Calculated properties

CdMgTe4Zn2 (Cm)
functional: PBEsol
remark: doubtful
mean electronic dielectric constant ε∞: 7.907
directionally averaged long-wavelength refractive index: 2.812

ordered Sn0.25Ge0.75O2 (Cmmm), -3% [001] uniaxial strain
functional: PBE
remark: doubtful
mean electronic dielectric constant ε∞: 4.524
directionally averaged long-wavelength refractive index: 2.127

rutile MgF2 (P42/mnm), +2% biaxial strain in the (001) plane, other dimensions held
functional: PBEsol
mean electronic dielectric constant ε∞: 2.021
directionally averaged long-wavelength refractive index: 1.421
ne − no: 0.012
measured: unstrained MgF2 (P42/mnm): refractive index = 1.38 (at 500 nm), size of the birefringence = 0.012 (single crystal, at 589.3 nm); unstrained MgF2 (rutile, P42/mnm): electronic permittivity = 1.9

BaHf2O6Sr (Imm2), pressure: 10 GPa
functional: PBEsol
mean electronic dielectric constant ε∞: 4.656
directionally averaged long-wavelength refractive index: 2.158